First-principles data

Within MS1, hexagonal La2O3 (P-3m1) (+3% uniaxial strain along [11-20]) is found to have a calculated E$_{g}$ of 4.14 eV. Experimentally, unstrained La2O3 (P-3m1) has a band gap of 5.4 eV.
Zn6SeTe3S2 (C2) was studied in PBEsol, where its calculated E$_{g}$ equals 0.00 eV.
Within GW (G0W0 from HSE06), Tl$_{2}$AgRhH$_{6}$ (P$\bar{3}$m1) is found to have a calculated E$_{g}$ of 2.85 eV.
Within mBEEF, Mg2Hf4CN (P-3m1) is found to have a calculated E$_{g}$ of 0.00 eV.
Mg$_{4}$S$_{2}$SeTe (I$\bar{4}$2m) was studied in M06-SX, where its calculated E$_{g}$ equals 3.20 eV.
Within r2SCAN, hafnium(IV) fluoride (Fdd2) is found to have a calculated E$_{g}$ of 7.50 eV.
LaCuHfS4 (Imma) was studied in PBE0+SOC, where its calculated E$_{g}$ equals 1.92 eV.
Pb4SnSTe4 (R3m) was studied in PBEsol, where its calculated E$_{g}$ equals 0.32 eV.
K$_{4}$Br$_{2}$IClF$_{4}$ (Amm2) was studied in HSE06, where its calculated E$_{g}$ equals 3.15 eV.
Zr$_{3}$TiS$_{8}$ (R$\bar{3}$m) was studied in rVV10, where its calculated E$_{g}$ equals 0.45 eV.
NbNi$_{3}$ (Pmmn) ((010) biaxial strain, ε = +0.8%) was studied in r2SCAN, where its calculated E$_{g}$ equals 0.00 eV.
Within r²SCAN+rVV10, Sn$_{3}$NbS$_{2}$Se$_{3}$ (P3m1) is found to have a calculated E$_{g}$ of 0.00 eV.